## H-covered Si(001)-2×1, strained by −3.0% in its plane, reaction SiCl2(g) + H* → SiHCl2* (insertion in a surface bond) at a surface Si atom, 2.22 nm² cell
r2SCAN+rVV10 results
length of the new Si-Si bond in the product: 2.35 Å
length of the new Si-H bond in the product: 1.48 Å